- Hf2RhAu3 (space group P4mm), -0.5% uniaxial strain along [110]: r2SCAN (remark: without LO-TO splitting) maximum zone-center phonon frequency (no LO-TO splitting) 168 cm^-1
- ordered Cd$_{1.5}$Hg$_{0.5}$MnTe$_{3}$ (space group P3m1, #156): PBEsol+DMFT (remark: not the ground state) max. long-lived d moment (PM state) 4.835 μ_B, largest unscreened (instantaneous) d-shell local moment 4.852 μ_B
- F6 Ni1 Sn1 (space group R$\bar{3}$, #148), -1% strain applied along the [0001] axis: PBEsol lowest Γ-point phonon frequency excluding acoustic modes (imaginary reported as negative) 123.0 cm^-1
- Al2 Nb1 (space group P6/mmm, #191): vdW-DF-cx computed band gap E$_{g}$ 0.00 eV
- ordered Sn$_{0.5}$Ge$_{0.5}$Se$_{0.5}$Te$_{0.5}$ (space group Pmc2$_{1}$, #26): optB88-vdW lowest Γ-point phonon frequency excluding acoustic modes (imaginary reported as negative) 22.48 cm^-1
- Cu1 Sc1 Se2 (space group R$\bar{3}$m, #166): HSE06 formation energy -1.27 eV atom⁻¹
- Ge2Si3C2 (space group R3m): r2SCAN (remark: without LO-TO splitting) maximum zone-center phonon frequency (no LO-TO splitting) 775 cm^-1
- Bi1 Li1 Te2 (space group R$\bar{3}$m, #166): DD-RSH-CAM computed band gap E$_{g}$ 1.48 eV